Calculated properties

PET-OMAD-S (machine-learned potential) run on rhombohedral W₂Ta₃C₅ (R-3m, rhombohedral) finished: formation enthalpy = -0.33 eV atom⁻¹
GW (G0W0@HSE06) run on B-Ta₂O₅ finished: calculated bandgap energy = 5.06 eV; vs experimental value: Ta2O5 (phase not stated): band gap = 4.1 eV (approximate value)
CHGNet 0.3.0 (machine-learned potential) run on cubic Hf₄GaO₈ (F-43m, cubic), -1.5% biaxial strain in the (001) plane, other dimensions held finished: total energy per atom referenced to zero strain = 3.116 meV per atom, half-trace of the in-plane stress tensor (compression negative) = -2.206 GPa
rigid-ion Morse (force field) run on tetragonal Li₂O (P4₂/mnm, tetragonal) finished: C11 = 73.89 GPa, C12 = 95.43 GPa, C13 = 83.08 GPa, C33 = 222.9 GPa, C44 = 30.97 GPa
HSE06+D3(BJ) run on C5H5Cl3Ti (P21/m), at 1.5 GPa finished: calculated E_g^dir = 3.759 eV
PBEsol run on trigonal TaWNbC₃ (P3m1, trigonal) finished: electronic DOS in a window of about ±0.2 eV centered on the Fermi energy = 0.394 states/eV per atom
PET-OMat-S (machine-learned potential) run on monoclinic ordered W₀.₂₅Mo₀.₇₅ (P2₁/m, monoclinic) finished: formation enthalpy = 0.35 eV atom⁻¹
SevenNet-l3i5 (machine-learned potential) run on tetragonal HfZr₄C₄As (I4/mmm, tetragonal) finished: C44 = 72.23 GPa, Poisson's ratio (Hill) = 0.259, longitudinal sound velocity v_l (polycrystalline) = 6.661 km s⁻¹, speed of sound (shear waves, polycrystal) = 3.800 km s⁻¹, elastic-constant Debye temperature T_D = 516.2 K
PBEsol run on InSe (I4/mmm), -3% biaxial strain in the (110) plane finished: calculated bandgap energy = 0.00 eV; vs experimental value: unstrained InSe (phase not stated): band gap = 1.2 eV (approximate)
SevenNet-0 (machine-learned potential) run on Hg4ZnSe2Te3 (R3m), +1.5% shear strain between [0001] and [1-100] finished: total energy per atom referenced to zero strain = 0.194 meV per atom, shearing stress (τ) = 0.126 GPa
TASK run on GaAl3P3As (R3m) finished: hole effective mass m_h* harmonically averaged over directions = 0.333 m0
PET-OMat-S (machine-learned potential) run on orthorhombic V₃Nb (Cmcm, orthorhombic) finished: cell volume per atom = 14.7 Å3/atom